Relaxed structures from a DFT study of these cases:
- N on Ge's site with added H near the interface of pseudomorphic Si0.5Ge0.5 on Si(001)
- N on Ge's site near the interface of pseudomorphic Si0.5Ge0.5 on Si(001)

They can include metastable forms and reference structures, such as a clean host or a free molecule. Learned potentials proposed many of the starting structures, and made any amorphous part.

A periodic cell (Ge59NSi180, charge -1), relaxed in r2SCAN:
240
Lattice="12.174 0 0 0 12.174 0 0 0 33.1968" pbc="T T T"
Ge 7.904 0.584 0.717
Si 11.584 1.805 0.698
Si 6.666 4.254 0.693
Ge 10.339 5.462 0.689
Ge 1.825 6.66 0.737
Si 5.457 7.952 0.712
Ge 9.108 9.154 0.727
Ge 0.621 10.299 0.724
Si 4.261 11.557 0.749
Si 3.034 3.004 0.755
Ge 0.011 0.005 2.14
Si 3.634 1.184 2.142
Ge 7.238 2.441 2.133
Ge 10.984 3.614 2.122
Si 2.4 4.801 2.132
Ge 6.061 6.094 2.079
Si 4.882 9.746 2.126
Ge 9.775 7.306 2.154
Si 1.217 8.483 2.151
Si 8.467 10.949 2.159
Si 5.428 1.776 3.54
Ge 9.115 3.027 3.547
Si 0.613 4.239 3.544
Ge 4.211 5.458 3.525
Si 11.625 7.864 3.548
Ge 3.044 9.131 3.541
Si 6.665 10.347 3.548
Ge 10.307 11.536 3.542
Si 1.845 0.583 3.557
Ge 7.889 6.711 3.55
Si 0.005 6.043 4.915
Si 3.631 7.284 4.933
Si 7.275 8.539 4.926
Ge 10.979 9.678 4.947
Si 6.05 12.162 4.935
Ge 9.705 1.194 5.018
Ge 1.201 2.406 4.972
Ge 4.839 3.599 4.966
Ge 8.485 4.856 4.993
Si 2.438 10.966 4.96
Ge 1.822 6.637 6.342
Ge 5.464 7.871 6.316
Si 4.231 11.594 6.325
Si 7.826 0.602 6.353
Si 11.554 1.794 6.407
Si 3.011 3.038 6.394
Si 6.664 4.199 6.368
Ge 10.383 5.45 6.384
Ge 9.114 9.046 6.362
Ge 0.621 10.361 6.411
Si 7.246 2.404 7.738
Ge 4.838 9.755 7.708
Ge 8.522 10.958 7.73
Si 12.157 0.016 7.822
Ge 3.596 1.213 7.808
Si 10.948 3.589 7.768
Si 2.436 4.831 7.779
Ge 6.089 6.024 7.783
Si 9.691 7.23 7.815
Ge 1.153 8.439 7.832
Ge 9.066 3.063 9.134
Si 10.352 11.502 9.149
Si 5.46 1.854 9.159
Ge 0.599 4.213 9.188
Si 4.234 5.432 9.155
Si 7.937 6.561 9.192
Ge 3.02 9.153 9.187
Ge 6.69 10.316 9.165
Si 1.738 0.65 9.256
Ge 11.476 7.768 9.32
Ge 9.667 1.151 10.508
Si 4.83 3.641 10.547
Si 2.38 10.998 10.55
Ge 6.077 0.02 10.558
Ge 3.7 7.283 10.568
Ge 7.348 8.431 10.553
Si 10.91 9.713 10.569
Si 1.145 2.462 10.706
Ge 8.799 4.915 10.721
Si 0.022 5.915 10.752
Ge 6.742 4.209 11.874
Ge 0.552 10.416 11.939
Si 7.908 0.529 11.982
Si 3.035 3.09 11.975
Si 1.882 6.681 11.957
Si 5.529 7.868 11.968
Si 9.177 9.026 11.97
Ge 4.197 11.6 11.952
Ge 11.339 1.909 12.085
Ge 11.019 5.051 12.753
N 10.37 3.258 13.072
Si 3.631 1.274 13.336
Si 7.302 2.376 13.307
Ge 1.215 8.526 13.338
Ge 4.899 9.72 13.323
Si 8.585 10.881 13.335
Si 12.103 0.042 13.399
Si 2.532 4.932 13.376
Ge 6.126 6.043 13.377
Ge 9.811 7.158 13.416
Si 9.25 3.016 14.41
Si 0.585 4.536 14.579
Ge 1.796 0.678 14.717
Ge 5.477 1.831 14.745
Si 4.301 5.486 14.791
Si 7.949 6.643 14.779
Ge 11.568 8.006 14.846
Ge 3.07 9.111 14.777
Ge 6.746 10.366 14.751
Si 10.342 11.541 14.759
Ge 9.746 1.289 16.037
Ge 1.138 2.622 16.022
Si 8.654 4.783 15.996
Si 4.903 3.68 16.147
Si 6.099 0.012 16.158
Ge 0.095 6.156 16.221
Si 3.696 7.285 16.18
Ge 7.351 8.487 16.166
Si 10.962 9.825 16.209
Ge 2.445 11.003 16.168
Si 6.796 4.246 17.431
Si 7.924 0.646 17.483
Si 11.566 1.876 17.487
Si 3.041 3.109 17.468
Si 10.366 5.468 17.491
Si 5.495 7.912 17.546
Si 4.301 11.595 17.543
Si 1.915 6.745 17.603
Si 9.171 9.153 17.558
Si 0.611 10.392 17.564
Si 6.153 6.064 18.847
Si 0.014 0.064 18.88
Si 3.648 1.27 18.853
Si 7.327 2.454 18.866
Si 10.964 3.669 18.883
Si 2.478 4.884 18.912
Si 9.772 7.297 18.874
Si 1.248 8.567 18.92
Si 4.891 9.755 18.895
Si 8.54 10.998 18.872
Si 1.845 0.644 20.244
Si 5.485 1.861 20.225
Si 9.144 3.058 20.248
Si 0.626 4.274 20.246
Si 4.323 5.476 20.243
Si 7.943 6.706 20.241
Si 6.72 10.376 20.245
Si 10.364 11.601 20.241
Si 11.589 7.916 20.251
Si 3.072 9.165 20.273
Si 6.092 0.029 21.598
Si 9.749 1.237 21.619
Si 1.233 2.456 21.619
Si 4.898 3.664 21.625
Si 8.54 4.883 21.615
Si 0.023 6.095 21.618
Si 3.688 7.312 21.601
Si 7.327 8.538 21.601
Si 10.97 9.758 21.596
Si 2.452 10.992 21.619
Si 7.918 0.624 22.974
Si 11.579 1.839 22.98
Si 3.061 3.059 22.98
Si 6.72 4.272 22.987
Si 10.367 5.487 22.979
Si 1.856 6.703 22.97
Si 5.503 7.928 22.973
Si 9.149 9.144 22.97
Si 0.62 10.364 22.969
Si 4.277 11.591 22.979
Si 0.007 0.009 24.342
Si 3.664 1.234 24.347
Si 7.319 2.443 24.349
Si 10.969 3.662 24.348
Si 2.451 4.881 24.346
Si 6.103 6.1 24.344
Si 9.753 7.315 24.339
Si 1.232 8.532 24.33
Si 4.882 9.752 24.334
Si 8.527 10.966 24.336
Si 1.834 0.618 25.705
Si 5.49 1.835 25.711
Si 9.145 3.047 25.713
Si 0.621 4.271 25.709
Si 4.276 5.486 25.709
Si 7.929 6.702 25.708
Si 11.58 7.921 25.702
Si 3.054 9.139 25.698
Si 6.704 10.352 25.704
Si 10.352 11.572 25.705
Si 6.092 0.002 27.07
Si 9.746 1.219 27.079
Si 1.225 2.443 27.072
Si 4.88 3.657 27.076
Si 8.529 4.871 27.076
Si 0.006 6.095 27.074
Si 3.655 7.311 27.067
Si 7.309 8.524 27.071
Si 10.96 9.743 27.07
Si 2.441 10.962 27.064
Si 7.914 0.607 28.438
Si 11.575 1.827 28.439
Si 3.052 3.046 28.437
Si 6.703 4.257 28.443
Si 10.354 5.478 28.44
Si 1.832 6.702 28.438
Si 5.48 7.908 28.431
Si 9.132 9.132 28.438
Si 0.616 10.353 28.43
Si 4.264 11.565 28.432
Si 0.013 0 29.802
Si 3.652 1.214 29.8
Si 7.301 2.425 29.811
Si 10.961 3.648 29.806
Si 2.44 4.872 29.802
Si 6.08 6.08 29.803
Si 9.73 7.301 29.802
Si 1.218 8.53 29.8
Si 4.869 9.732 29.79
Si 8.52 10.957 29.806
Si 1.838 0.598 31.178
Si 5.466 1.819 31.177
Si 9.132 3.031 31.168
Si 0.62 4.249 31.166
Si 4.259 5.471 31.181
Si 7.899 6.691 31.168
Si 11.559 7.914 31.155
Si 3.048 9.127 31.165
Si 6.684 10.342 31.161
Si 10.356 11.567 31.158
Si 9.762 1.211 32.534
Si 1.231 2.424 32.545
Si 8.481 4.847 32.519
Si 0.001 6.084 32.499
Si 3.663 7.309 32.536
Si 7.273 8.515 32.529
Si 10.949 9.739 32.514
Si 2.468 10.947 32.543
Si 6.053 12.154 32.531
Si 4.84 3.635 32.554

A periodic cell (Ge59NSi180, charge +1), relaxed in HSE06:
240
Lattice="12.174 0 0 0 12.174 0 0 0 33.1968" pbc="T T T"
Ge 7.907 0.596 0.702
Si 11.591 1.817 0.684
Si 3.042 3.018 0.746
Si 6.671 4.27 0.684
Ge 10.342 5.473 0.675
Ge 1.833 6.67 0.727
Si 5.463 7.97 0.7
Ge 9.112 9.167 0.714
Ge 0.63 10.307 0.713
Si 4.268 11.573 0.74
Ge 0.024 0.019 2.124
Si 3.648 1.203 2.132
Ge 7.245 2.454 2.121
Ge 10.996 3.629 2.108
Si 2.413 4.815 2.124
Ge 6.076 6.117 2.071
Ge 9.788 7.321 2.142
Si 1.233 8.495 2.144
Si 4.894 9.765 2.114
Si 8.472 10.963 2.147
Si 1.859 0.605 3.538
Si 5.441 1.791 3.535
Ge 9.125 3.045 3.533
Si 0.625 4.257 3.532
Ge 4.228 5.476 3.516
Ge 7.902 6.743 3.549
Si 11.638 7.881 3.536
Ge 3.064 9.148 3.535
Si 6.675 10.368 3.538
Ge 10.316 11.557 3.525
Si 6.064 0.002 4.928
Si 0.027 6.065 4.902
Si 3.661 7.303 4.93
Si 7.292 8.577 4.931
Ge 10.993 9.701 4.929
Si 2.458 10.995 4.939
Ge 9.718 1.214 5.007
Ge 1.22 2.426 4.957
Ge 4.86 3.62 4.961
Ge 8.496 4.877 4.98
Si 7.842 0.618 6.345
Ge 1.845 6.662 6.33
Ge 5.493 7.896 6.33
Si 4.246 11.607 6.314
Si 11.572 1.815 6.391
Si 3.032 3.056 6.381
Si 6.687 4.221 6.371
Ge 10.397 5.48 6.363
Ge 9.131 9.109 6.367
Ge 0.635 10.402 6.38
Si 7.248 2.412 7.727
Si 10.992 3.626 7.741
Ge 4.849 9.78 7.718
Si 0.003 0.045 7.811
Ge 3.623 1.23 7.791
Si 2.474 4.855 7.758
Ge 6.115 6.037 7.803
Si 9.724 7.276 7.786
Ge 1.188 8.493 7.791
Ge 8.558 11.02 7.772
Ge 9.122 3.009 9.081
Si 1.769 0.648 9.225
Si 5.477 1.863 9.161
Ge 0.636 4.246 9.165
Si 4.249 5.449 9.167
Si 7.971 6.673 9.189
Ge 3.029 9.166 9.2
Ge 6.701 10.363 9.169
Si 10.403 11.582 9.2
Ge 11.499 7.866 9.256
Si 4.83 3.642 10.539
Ge 6.109 0.059 10.586
Ge 9.743 1.243 10.623
Ge 8.558 4.811 10.595
Si 0.034 6.011 10.646
Ge 3.659 7.273 10.59
Ge 7.314 8.486 10.585
Si 10.911 9.758 10.58
Si 2.4 11.021 10.556
Si 1.227 2.478 10.651
Ge 0.562 10.448 11.941
Si 7.944 0.585 12.021
Si 3.058 3.071 11.971
Ge 6.658 4.203 11.963
Si 1.816 6.676 11.98
Si 5.485 7.877 11.981
Si 9.141 9.122 11.968
Ge 4.22 11.617 11.965
Ge 10.437 5.28 12.144
Ge 11.534 2.012 12.161
Si 2.289 4.827 13.345
Ge 1.186 8.538 13.347
Ge 4.887 9.73 13.344
Si 12.166 0.065 13.447
Si 3.713 1.295 13.359
Si 7.484 2.451 13.354
Ge 5.992 6.046 13.417
Ge 9.686 7.263 13.412
Si 8.59 10.94 13.368
N 10.964 3.662 13.492
Si 0.309 4.17 14.545
Si 9.435 3.171 14.558
Ge 1.889 0.633 14.759
Ge 5.587 1.869 14.77
Si 4.111 5.419 14.79
Si 7.854 6.65 14.8
Ge 11.524 7.959 14.818
Ge 3.056 9.08 14.791
Ge 6.742 10.378 14.769
Si 10.371 11.556 14.773
Ge 9.783 1.291 16.077
Ge 1.141 2.497 16.107
Si 8.595 4.841 16.076
Ge 12.122 6.002 16.106
Si 6.105 0.016 16.183
Si 4.864 3.675 16.157
Si 3.633 7.239 16.183
Ge 7.304 8.495 16.196
Si 10.94 9.792 16.207
Ge 2.454 10.949 16.209
Si 7.921 0.656 17.504
Si 3.036 3.077 17.505
Si 6.735 4.251 17.464
Si 1.811 6.643 17.52
Si 11.562 1.826 17.574
Si 10.309 5.466 17.554
Si 5.44 7.885 17.554
Si 9.146 9.146 17.572
Si 0.586 10.352 17.572
Si 4.303 11.579 17.566
Si 12.169 0.003 18.929
Si 3.632 1.237 18.881
Si 7.299 2.453 18.883
Si 10.941 3.652 18.917
Si 2.44 4.862 18.911
Si 6.12 6.066 18.875
Si 9.744 7.308 18.914
Si 1.197 8.49 18.881
Si 4.869 9.73 18.907
Si 8.528 10.995 18.886
Si 5.465 1.845 20.243
Si 4.285 5.467 20.249
Si 3.03 9.118 20.246
Si 1.828 0.613 20.268
Si 9.116 3.047 20.271
Si 0.606 4.257 20.267
Si 7.914 6.7 20.264
Si 11.568 7.902 20.275
Si 6.701 10.359 20.25
Si 10.339 11.573 20.277
Si 6.074 0.01 21.606
Si 9.727 1.223 21.635
Si 1.213 2.434 21.631
Si 4.871 3.654 21.629
Si 8.52 4.876 21.631
Si 0.006 6.08 21.635
Si 3.664 7.299 21.608
Si 7.31 8.533 21.619
Si 10.953 9.737 21.626
Si 2.428 10.947 21.616
Si 7.898 0.609 22.984
Si 11.559 1.828 22.991
Si 3.042 3.045 22.987
Si 6.695 4.264 22.992
Si 10.349 5.477 22.992
Si 1.838 6.693 22.982
Si 5.481 7.919 22.977
Si 9.131 9.129 22.99
Si 0.604 10.349 22.986
Si 4.256 11.563 22.975
Si 3.648 1.215 24.342
Si 6.087 6.093 24.347
Si 1.22 8.521 24.343
Si 4.869 9.741 24.342
Si 8.515 10.957 24.347
Si 12.168 0 24.35
Si 7.301 2.435 24.351
Si 10.955 3.653 24.356
Si 2.437 4.87 24.351
Si 9.74 7.303 24.353
Si 1.823 0.613 25.707
Si 5.474 1.824 25.707
Si 9.129 3.04 25.715
Si 0.609 4.266 25.713
Si 4.263 5.48 25.71
Si 7.913 6.694 25.713
Si 11.568 7.915 25.711
Si 3.043 9.133 25.704
Si 6.692 10.345 25.709
Si 10.341 11.566 25.711
Si 9.738 1.216 27.079
Si 1.219 2.44 27.073
Si 4.871 3.65 27.071
Si 8.52 4.865 27.077
Si -0.001 6.091 27.078
Si 3.648 7.306 27.068
Si 7.302 8.52 27.073
Si 10.954 9.741 27.074
Si 2.435 10.96 27.066
Si 6.084 12.172 27.069
Si 7.907 0.606 28.435
Si 11.569 1.828 28.436
Si 3.046 3.047 28.435
Si 6.695 4.253 28.439
Si 10.346 5.477 28.438
Si 1.826 6.702 28.438
Si 5.474 7.906 28.429
Si 9.125 9.131 28.437
Si 0.611 10.354 28.429
Si 4.258 11.566 28.431
Si 0.013 0.004 29.798
Si 3.651 1.219 29.796
Si 7.298 2.426 29.806
Si 10.96 3.651 29.801
Si 2.44 4.875 29.798
Si 6.078 6.08 29.796
Si 9.729 7.302 29.797
Si 1.218 8.534 29.796
Si 4.867 9.734 29.784
Si 8.518 10.96 29.801
Si 11.559 7.919 31.146
Si 10.357 11.572 31.149
Si 1.839 0.606 31.172
Si 5.465 1.828 31.171
Si 9.131 3.035 31.159
Si 0.621 4.254 31.158
Si 4.259 5.479 31.174
Si 7.896 6.695 31.159
Si 3.05 9.134 31.158
Si 6.683 10.348 31.152
Si 9.768 1.219 32.522
Si 1.238 2.434 32.537
Si 4.844 3.647 32.547
Si 8.483 4.854 32.507
Si 0.007 6.092 32.488
Si 3.669 7.32 32.526
Si 7.276 8.523 32.516
Si 10.955 9.746 32.503
Si 2.476 10.958 32.534
Si 6.054 12.163 32.519

A periodic cell (Ge59NSi180, net moment 1 μB), relaxed in HSE06:
240
Lattice="12.174 0 0 0 12.174 0 0 0 33.1968" pbc="T T T"
Ge 7.911 0.584 0.702
Si 11.594 1.805 0.685
Si 3.045 3.007 0.746
Si 6.673 4.256 0.678
Ge 10.347 5.459 0.672
Ge 1.837 6.657 0.724
Si 5.468 7.958 0.695
Ge 9.121 9.151 0.708
Ge 0.635 10.296 0.714
Si 4.272 11.562 0.739
Ge 0.029 0.006 2.126
Si 3.653 1.19 2.131
Ge 7.249 2.442 2.118
Ge 11 3.615 2.109
Si 2.417 4.803 2.125
Ge 6.075 6.099 2.062
Ge 9.791 7.304 2.137
Si 1.24 8.479 2.142
Si 4.901 9.751 2.109
Si 8.485 10.946 2.138
Si 1.866 0.586 3.538
Si 5.447 1.776 3.533
Ge 9.13 3.026 3.533
Si 0.631 4.24 3.533
Ge 4.234 5.461 3.516
Ge 7.904 6.711 3.536
Si 11.644 7.857 3.529
Ge 3.074 9.125 3.53
Si 6.692 10.343 3.524
Ge 10.322 11.536 3.526
Si 0.032 6.045 4.902
Si 3.669 7.285 4.937
Si 7.293 8.539 4.913
Ge 10.998 9.671 4.923
Si 2.468 10.969 4.931
Si 6.09 12.153 4.906
Ge 9.725 1.195 5.006
Ge 1.229 2.409 4.958
Ge 4.867 3.606 4.961
Ge 8.504 4.856 4.98
Si 7.85 0.598 6.346
Ge 1.851 6.639 6.332
Ge 5.507 7.868 6.336
Ge 9.129 9.053 6.343
Si 4.282 11.568 6.28
Si 11.581 1.791 6.389
Si 3.042 3.037 6.382
Si 6.695 4.2 6.374
Ge 10.405 5.452 6.366
Ge 0.645 10.363 6.369
Ge 3.678 1.187 7.74
Si 7.265 2.399 7.736
Si 11.002 3.6 7.746
Ge 4.862 9.758 7.718
Ge 8.552 10.959 7.727
Si 0.017 0.006 7.787
Si 2.472 4.834 7.766
Ge 6.132 6.013 7.817
Si 9.73 7.242 7.792
Ge 1.186 8.461 7.804
Si 1.84 0.582 9.142
Ge 9.139 2.985 9.098
Si 10.396 11.497 9.132
Si 5.486 1.85 9.161
Ge 0.644 4.206 9.18
Si 4.255 5.426 9.169
Si 7.99 6.636 9.214
Ge 3.041 9.133 9.197
Ge 6.711 10.35 9.173
Ge 11.504 7.805 9.277
Ge 9.758 1.135 10.534
Si 1.301 2.37 10.547
Si 2.416 10.99 10.544
Ge 6.131 0.059 10.596
Si 4.824 3.626 10.551
Ge 8.596 4.789 10.644
Ge 3.664 7.247 10.595
Ge 7.323 8.472 10.589
Si 10.919 9.722 10.571
Si 0.015 5.951 10.694
Ge 11.629 1.8 11.911
Ge 0.586 10.379 11.932
Si 7.974 0.622 12.017
Si 3.033 3.049 11.965
Ge 6.652 4.209 11.967
Si 1.822 6.635 11.984
Si 5.486 7.875 11.985
Si 9.135 9.154 11.977
Ge 4.226 11.616 11.959
Ge 10.431 5.284 12.266
Ge 1.192 8.491 13.347
Ge 4.886 9.734 13.344
Si 0.012 0.017 13.377
Si 3.716 1.295 13.358
Si 7.518 2.493 13.372
Si 2.241 4.796 13.363
Ge 5.981 6.052 13.429
Ge 9.667 7.31 13.414
Si 8.587 10.977 13.365
N 10.825 4.039 13.786
Si 9.408 3.313 14.636
Si 0.231 4.279 14.616
Ge 1.86 0.661 14.732
Si 10.381 11.609 14.749
Ge 5.597 1.895 14.759
Si 4.081 5.425 14.785
Si 7.84 6.683 14.815
Ge 11.512 7.987 14.831
Ge 3.046 9.095 14.79
Ge 6.738 10.408 14.766
Ge 9.778 1.352 16.057
Ge 1.105 2.537 16.087
Si 6.099 0.046 16.181
Si 4.848 3.693 16.159
Si 8.524 4.896 16.152
Ge 12.144 6.078 16.177
Si 3.625 7.257 16.187
Ge 7.293 8.531 16.201
Si 10.935 9.843 16.195
Ge 2.44 10.984 16.193
Si 7.926 0.688 17.492
Si 3.008 3.096 17.491
Si 6.684 4.293 17.508
Si 11.55 1.852 17.575
Si 10.295 5.51 17.573
Si 1.819 6.704 17.565
Si 5.43 7.913 17.558
Si 9.145 9.181 17.567
Si 0.58 10.386 17.571
Si 4.29 11.607 17.557
Si 12.161 0.032 18.931
Si 3.618 1.265 18.876
Si 7.287 2.475 18.885
Si 10.929 3.681 18.919
Si 2.432 4.885 18.914
Si 6.088 6.104 18.905
Si 9.734 7.347 18.927
Si 1.197 8.543 18.907
Si 4.856 9.761 18.906
Si 8.521 11.027 18.882
Si 5.454 1.863 20.242
Si 6.694 10.384 20.246
Si 1.821 0.637 20.27
Si 9.106 3.07 20.271
Si 0.596 4.28 20.269
Si 4.261 5.493 20.269
Si 7.903 6.73 20.272
Si 11.561 7.933 20.285
Si 3.028 9.158 20.265
Si 10.332 11.597 20.278
Si 6.066 0.03 21.607
Si 9.719 1.245 21.636
Si 1.206 2.457 21.633
Si 4.864 3.672 21.633
Si 8.511 4.898 21.631
Si 12.172 6.104 21.637
Si 3.647 7.327 21.621
Si 7.298 8.559 21.624
Si 10.944 9.764 21.634
Si 2.423 10.981 21.63
Si 7.891 0.626 22.984
Si 11.553 1.846 22.992
Si 3.036 3.062 22.99
Si 6.69 4.28 22.994
Si 10.342 5.495 22.993
Si 1.826 6.714 22.991
Si 5.472 7.938 22.983
Si 9.122 9.148 22.994
Si 0.598 10.371 22.992
Si 4.253 11.585 22.984
Si 3.645 1.234 24.349
Si 6.081 6.109 24.349
Si 1.21 8.54 24.349
Si 4.862 9.758 24.347
Si 8.508 10.975 24.35
Si 12.162 0.019 24.355
Si 7.297 2.45 24.352
Si 10.95 3.669 24.356
Si 2.432 4.886 24.353
Si 9.733 7.319 24.354
Si 1.82 0.624 25.711
Si 5.472 1.836 25.711
Si 9.126 3.05 25.715
Si 0.605 4.277 25.714
Si 4.259 5.49 25.712
Si 7.909 6.704 25.715
Si 11.561 7.926 25.714
Si 3.038 9.144 25.708
Si 6.688 10.356 25.712
Si 10.336 11.578 25.714
Si 6.081 0.008 27.072
Si 9.735 1.226 27.081
Si 1.216 2.45 27.074
Si 4.868 3.66 27.074
Si 8.517 4.874 27.077
Si 12.17 6.1 27.078
Si 3.645 7.314 27.069
Si 7.299 8.528 27.074
Si 10.949 9.751 27.076
Si 2.43 10.969 27.068
Si 7.906 0.61 28.437
Si 11.568 1.831 28.437
Si 3.045 3.051 28.436
Si 6.694 4.257 28.44
Si 10.345 5.48 28.438
Si 1.825 6.705 28.438
Si 5.472 7.909 28.43
Si 9.123 9.135 28.439
Si 0.609 10.358 28.43
Si 4.256 11.57 28.432
Si 0.012 0.006 29.799
Si 3.65 1.22 29.796
Si 7.297 2.428 29.806
Si 10.959 3.652 29.801
Si 2.439 4.876 29.798
Si 6.077 6.082 29.796
Si 9.729 7.304 29.797
Si 1.218 8.535 29.795
Si 4.866 9.736 29.784
Si 8.518 10.962 29.802
Si 11.563 7.914 31.144
Si 1.84 0.602 31.173
Si 5.465 1.822 31.169
Si 9.132 3.031 31.158
Si 0.622 4.249 31.157
Si 4.26 5.474 31.173
Si 7.899 6.691 31.157
Si 3.051 9.131 31.157
Si 6.684 10.344 31.152
Si 10.358 11.569 31.15
Si 9.77 1.214 32.523
Si 1.239 2.428 32.538
Si 4.844 3.639 32.543
Si 8.485 4.847 32.504
Si 0.008 6.085 32.486
Si 3.671 7.314 32.524
Si 7.279 8.517 32.513
Si 10.961 9.74 32.5
Si 2.478 10.952 32.534
Si 6.057 12.157 32.519
